Calculated properties

Compound  Space group  Theory  Result  measured
europium(II) carbonate  R3m  r2SCAN meta-GGA  density 5.56 g/cm³; cohesive energy 6.03 eV/atom  -
Mg2ThBr6  P3m1  r2SCAN+rVV10  density 5.02 g/cm³; energy above competing phases 3 meV/atom; cohesive energy 3.79 eV/atom  -
RbNaIn2Te4  I422  r2SCAN meta-GGA  density 5.05 g/cm³; energy above competing phases 18 meV/atom; cohesive energy 2.77 eV/atom  -
CuCo2(CN)3  Cmc21  r2SCAN meta-GGA  density 4.20 g/cm³; energy above competing phases 442 meV/atom; cohesive energy 5.18 eV/atom; states at Fermi level 0.04 per eV per atom  -
In2HfCl6  Fm-3m  r2SCAN+rVV10  density 4.26 g/cm³; energy above competing phases -52 meV/atom; cohesive energy 3.91 eV/atom  -
LiNi2O2F  P4/nmm  r2SCAN+U  density 5.45 g/cm³; energy above competing phases 35 meV/atom  -
TaNBr  P21/m  r2SCAN+rVV10  density 8.02 g/cm³; cohesive energy 6.06 eV/atom; states at Fermi level 0.138 per eV per atom  -
SrMnHf2O6  R3  r2SCAN+U  density 7.62 g/cm³; energy above competing phases 54 meV/atom  -
layered antiperovskite Li7O2Br3  I4/mmm  GGA-PBE  density 3.10 g/cm³; energy above competing phases 24 meV/atom; cohesive energy 3.49 eV/atom  -
vanadium oxydichloride  Imm2  r2SCAN+U+rVV10  density 3.07 g/cm³; energy above competing phases -49 meV/atom  VOCl2 (Immm): density = 2.88 g/cm³ (293 K, pycnometry)
RuWBr6  P-31m  r2SCAN+U+rVV10  density 5.74 g/cm³; energy above competing phases 5 meV/atom; states at Fermi level 0.36 per eV per atom  -
orthorhombic Cu2MnGeSe4  -  r2SCAN meta-GGA  density 5.30 g/cm³; energy above competing phases 12 meV/atom; cohesive energy 3.58 eV/atom  density = 5.27 g/cm³ (orthorhombic, experimental density)
MoF3  R-3c  r2SCAN meta-GGA  density 4.47 g/cm³; cohesive energy 4.66 eV/atom  density = 4.64 g/cm³ (hexagonal, 298 K)
Ti6CoIr  Pm-3  GGA-PBE  density 7.28 g/cm³; energy above competing phases 45 meV/atom; cohesive energy 5.86 eV/atom; states at Fermi level 1.56 per eV per atom  -
La2CrO5  Pnma  r2SCAN+U  density 5.62 g/cm³  -
Li2SrAs  P4/nmm  r2SCAN+rVV10  density 3.01 g/cm³; energy above competing phases 69 meV/atom; cohesive energy 2.91 eV/atom; states at Fermi level 0.19 per eV per atom  -